| Compound | Symmetry | Case | Functional | Remark | Result |
|---|---|---|---|---|---|
| L12 Ni₃Sn | #221 | ruthenium substitutional on tin, on 1 of 8 sublattice sites | PBEsol | - | density of states within about 0.4 eV of the Fermi level 0.904 states/eV per atom; spin polarisation near the Fermi level -2.25 %; net spin moment of the cell 2.137 μB; largest spin moment on one atom 0.807 μB |
| InAlAsSb | R3m | - | HISS | - | calculated smallest direct gap 0.633 eV |
| ordered Hf₀.₅Ti₀.₅SiO₄ | #143 | neutral vacancy on the oxygen sublattice (site 4 of 4), 36-atom supercell, referenced to the pure elements | SevenNet-0 (machine-learned potential) | - | formation energy 5.60 eV |
| Ta₃TiC₃Si | #8 | - | PBEsol | - | lattice constant a 9.958 Å; lattice constant b 3.047 Å; lattice constant c 6.955 Å |
| BaSiSe₃ | #12 | (001) surface, thickness t = 16.0 Å | vdW-DF3-opt1 | - | electron affinity 2.86 eV |
| Zn₂AlNO₂ | #36 | lead substitutional on aluminum, on 1 of 6 sublattice sites | AM05 | doubtful: it includes the strain energy of another functional's geometry | substitution energy 6.01 eV |
| molybdenum monoboride (MoB) | #141 | (100) surface, thickness t = 4.7 Å | r2SCAN+SOC | - | work function 4.23 eV |
| CdSbO2Cl | P21/m | - | MACE-MPA-0 (machine-learned potential) | - | formation energy -1.40 eV per atom |